compound  symmetry  system  functional  remark  result
orthorhombic MnSmC2  Amm2, No. 38  double counting: fixed, kelvin: 600  PBEsol+DMFT at 600 K with a fixed double counting, paramagnetic  4f levels left out; 4f moments left out  paramagnet's gap by DMFT 0.0 eV; lasting local moment by DMFT 2.0 μB; instantaneous local moment by DMFT 2.64 μB
hexagonal V3NaC2O2  P6_3/mmc, No. 194  double counting: fixed, kelvin: 600  PBEsol+DMFT at 600 K with a fixed double counting, paramagnetic  -  paramagnet's gap by DMFT 0.0 eV; mass enhancement by DMFT 1.4; electronic heat capacity coefficient γ by DMFT, per formula unit 16.1 mJ/(mol K²); paramagnet's largest lasting local moment along one axis by DMFT 0.4 μB; largest instantaneous local moment along one axis by DMFT 1.76 μB
rhombohedral TiCaS2  R-3m, No. 166  double counting: fixed, kelvin: 600  PBEsol+DMFT at 600 K with a fixed double counting, paramagnetic  -  paramagnet's gap by DMFT 0.0 eV; mass enhancement by DMFT 2.1; electronic heat capacity coefficient γ by DMFT, per formula unit 12.8 mJ/(mol K²); paramagnet's largest lasting local moment along one axis by DMFT 0.9 μB; largest instantaneous local moment along one axis by DMFT 1.79 μB
NaMn7O12  Im-3  double counting: following, kelvin: 600  PBEsol+DMFT at 600 K, paramagnetic  -  paramagnet's gap by DMFT 0.0 eV; paramagnet's largest lasting local moment along one axis by DMFT 3.9 μB; largest instantaneous local moment along one axis by DMFT 4.03 μB
orthorhombic AlFe2Sr3O8  Pmmm, No. 47  double counting: fixed, kelvin: 600  PBEsol+DMFT at 600 K with a fixed double counting, paramagnetic  -  paramagnet's gap by DMFT 0.0 eV; paramagnet's largest lasting local moment along one axis by DMFT 3.6 μB; largest instantaneous local moment along one axis by DMFT 3.75 μB
tetragonal Co4YGe2  P4_2/mnm, No. 136  double counting: fixed, kelvin: 600  PBEsol+DMFT at 600 K with a fixed double counting, paramagnetic  -  paramagnet's gap by DMFT 0.0 eV; mass enhancement by DMFT 1.5; electronic heat capacity coefficient γ by DMFT, per formula unit 19.5 mJ/(mol K²); paramagnet's largest lasting local moment along one axis by DMFT 0.2 μB; largest instantaneous local moment along one axis by DMFT 1.46 μB
trigonal Co4H  P-3m1, No. 164  double counting: fixed, kelvin: 600  PBEsol+DMFT at 600 K with a fixed double counting, paramagnetic  -  paramagnet's gap by DMFT 0.0 eV; mass enhancement by DMFT 2.0; electronic heat capacity coefficient γ by DMFT, per formula unit 63.2 mJ/(mol K²); paramagnet's largest lasting local moment along one axis by DMFT 0.8 μB; largest instantaneous local moment along one axis by DMFT 1.62 μB
rhombohedral Ni2LiSbO6  R3, No. 146  double counting: following, kelvin: 600  PBEsol+DMFT at 600 K, paramagnetic  -  paramagnet's gap by DMFT 1.5 eV; paramagnet's largest lasting local moment along one axis by DMFT 1.8 μB; largest instantaneous local moment along one axis by DMFT 1.88 μB
YCrFeSi2  I-4m2  double counting: fixed, kelvin: 600  PBEsol+DMFT at 600 K with a fixed double counting, paramagnetic  -  paramagnet's gap by DMFT 0.0 eV; lasting local moment by DMFT 2.1 μB; instantaneous local moment by DMFT 2.81 μB
α-FeSO4  Cmcm  double counting: following, kelvin: 600  PBEsol+DMFT at 600 K, paramagnetic  -  paramagnet's gap by DMFT 4.4 eV; paramagnet's largest lasting local moment along one axis by DMFT 3.9 μB; largest instantaneous local moment along one axis by DMFT 3.89 μB
monoclinic V2NiS4  C2/m, No. 12  double counting: fixed, kelvin: 600  PBEsol+DMFT at 600 K with a fixed double counting, paramagnetic  -  paramagnet's gap by DMFT 0.0 eV; mass enhancement by DMFT 2.2; electronic heat capacity coefficient γ by DMFT, per formula unit 43.3 mJ/(mol K²); paramagnet's largest lasting local moment along one axis by DMFT 1.0 μB; largest instantaneous local moment along one axis by DMFT 2.07 μB
Ti3SbN  Cmcm  -  PBEsol+DMFT at 600 K with a fixed double counting, paramagnetic  -  paramagnet's gap by DMFT 0.0 eV; mass enhancement by DMFT 1.2; electronic heat capacity coefficient γ by DMFT, per formula unit 12.6 mJ/(mol K²); largest instantaneous local moment along one axis by DMFT 1.62 μB; paramagnet's largest lasting local moment along one axis by DMFT 0.2 μB
tetragonal RuFeO4  I4_1md, No. 109  double counting: fixed, kelvin: 600  PBEsol+DMFT at 600 K with a fixed double counting, paramagnetic  -  paramagnet's gap by DMFT 0.0 eV; paramagnet's largest lasting local moment along one axis by DMFT 3.6 μB; largest instantaneous local moment along one axis by DMFT 3.73 μB
RbCo5In6  P6/mmm  double counting: fixed, kelvin: 600  PBEsol+DMFT at 600 K with a fixed double counting, paramagnetic  -  paramagnet's gap by DMFT 0.0 eV; mass enhancement by DMFT 2.7; electronic heat capacity coefficient γ by DMFT, per formula unit 88.1 mJ/(mol K²); paramagnet's largest lasting local moment along one axis by DMFT 1.2 μB; largest instantaneous local moment along one axis by DMFT 1.74 μB
tetragonal Co4FeTiSi2  I4_1/amd, No. 141  double counting: fixed, kelvin: 600  PBEsol+DMFT at 600 K with a fixed double counting, paramagnetic  -  paramagnet's gap by DMFT 0.0 eV; paramagnet's largest lasting local moment along one axis by DMFT 2.5 μB; largest instantaneous local moment along one axis by DMFT 2.67 μB
Fe7P  Im-3m  double counting: fixed, kelvin: 1200  PBEsol+DMFT at 1200 K with a fixed double counting, paramagnetic  -  paramagnet's gap by DMFT 0.0 eV; paramagnet's largest lasting local moment along one axis by DMFT 2.2 μB; largest instantaneous local moment along one axis by DMFT 2.55 μB